DFT results

crystal & space group & case & method & result & experiment \\
\hline
Ge2 Hg1 Te4 Zn1 & C2/m & - & DFT (r2SCAN) & density 7.321 g/cm³; mean distance to the nearest neighbour 2.911 Å; lattice constant a 13.85 Å; lattice constant b 4.174 Å; lattice constant c 7.368 Å; β of the conventional cell 101.0 ° & - \\
ZnCuP2O7 & P1 & - & DFT-PBEsol & density 4.133 g/cm³; mean distance to the nearest neighbour 1.604 Å; lattice constant a 4.599 Å; lattice constant b 5.158 Å; lattice constant c 5.514 Å; mean distance from the Cu site to its 5 nearest neighbours 2.058 Å & - \\
Sr3SSe2 & Immm & - & DFT (r2SCAN) & density 4.201 g/cm³; mean distance to the nearest neighbour 3.077 Å; lattice constant a 4.382 Å; lattice constant b 6.208 Å; lattice constant c 13.16 Å; mean distance from the Sr site to its 6 nearest neighbours 3.102 Å & - \\
Cu2InGaS4 & I-4 & - & DFT (r2SCAN) & density 4.594 g/cm³; mean distance to the nearest neighbour 2.323 Å; lattice constant a 5.416 Å; lattice constant c 10.84 Å; mean distance from In to its 4 nearest neighbours 2.478 Å & - \\
Cd2 Pt3 Si1 & R-3m & - & DFT (r2SCAN) & density 13.94 g/cm³; mean distance to the nearest neighbour 2.575 Å; lattice constant a 5.527 Å; lattice constant c 11.32 Å; mean distance from the Pt site to its 12 nearest neighbours 2.842 Å & - \\
Ir1 Nb1 Si1 & F-43m & - & hybrid DFT (HSE06) & density 10.15 g/cm³; mean distance to the nearest neighbour 2.553 Å; lattice constant a 5.895 Å; mean distance from the Si site to its 4 nearest neighbours 2.553 Å & - \\
ordered RhCd0.5Zn1.5 & Cmmm & - & DFT (r2SCAN) & density 9.863 g/cm³; mean distance to the nearest neighbour 2.620 Å; lattice constant a 4.070 Å; lattice constant b 12.15 Å; lattice constant c 3.502 Å; mean distance from the Cd site to its 14 nearest neighbours 2.873 Å & - \\
As1 K1 & Cmcm & - & DFT (r2SCAN) & density 2.979 g/cm³; mean distance to the nearest neighbour 2.978 Å; lattice constant a 5.120 Å; lattice constant b 11.63 Å; lattice constant c 4.271 Å; mean distance from the K site to its 15 nearest neighbours 3.827 Å & - \\
As1 Sb1 Sn1 Zn1 & I2_12_12_1 & - & DFT (r2SCAN) & density 5.575 g/cm³; mean distance to the nearest neighbour 2.570 Å; lattice constant a 6.081 Å; lattice constant b 6.094 Å; lattice constant c 12.24 Å; mean distance from the Zn site to its 4 nearest neighbours 2.560 Å & - \\
Ag3 In3 Ti1 Zn3 Zr2 & Cmm2 & - & DFT-PBEsol & density 8.494 g/cm³; mean distance to the nearest neighbour 2.775 Å; lattice constant a 4.307 Å; lattice constant b 12.97 Å; lattice constant c 7.663 Å; mean distance from Ti to its 12 nearest neighbours 2.967 Å & - \\
Cu1 Mo2 Ni1 & Pmm2 & - & DFT (r2SCAN) & density 9.856 g/cm³; mean distance to the nearest neighbour 2.587 Å; lattice constant a 2.610 Å; lattice constant b 4.308 Å; lattice constant c 4.708 Å; mean distance from the Cu site to its 12 nearest neighbours 2.650 Å & - \\
ZnSc3Ru2 & P4/mmm & - & DFT (r2SCAN) & density 6.518 g/cm³; mean distance to the nearest neighbour 2.767 Å; lattice constant a 3.246 Å; lattice constant c 9.732 Å; mean distance from the Zn site to its 12 nearest neighbours 3.018 Å & - \\
Ba1 H6 Ir1 & R-3m & - & DFT (r2SCAN) & density 5.760 g/cm³; mean distance to the nearest neighbour 1.794 Å; lattice constant a 6.947 Å; lattice constant c 6.944 Å; mean distance from the H site to its first shell of neighbours 1.666 Å & - \\
VZn5 & Cmmm & - & DFT (r2SCAN) & density 7.596 g/cm³; mean distance to the nearest neighbour 2.598 Å; lattice constant a 3.824 Å; lattice constant b 11.08 Å; lattice constant c 3.898 Å; mean distance from the V site to its 12 nearest neighbours 2.687 Å & - \\
As4 Mn1 & P-1 & - & DFT (r2SCAN) & density 6.520 g/cm³; mean distance to the nearest neighbour 2.372 Å; lattice constant a 5.535 Å; lattice constant b 6.239 Å; lattice constant c 6.266 Å; mean distance from As to its 4 nearest neighbours 2.440 Å & - \\
zinc-blende beryllium sulfide & - & under biaxial strain of -1% in the (110) plane & DFT (r2SCAN) & density 2.394 g/cm³; mean distance to the nearest neighbour 2.093 Å; shortest distance from S to its first shell of neighbours 2.093 Å; longest distance from S to its first shell of neighbours 2.105 Å; strain normal to the (110) plane 0.474 % & unstrained BeS (ZnS type, F-43m): density = 2.36 g/cm³ \\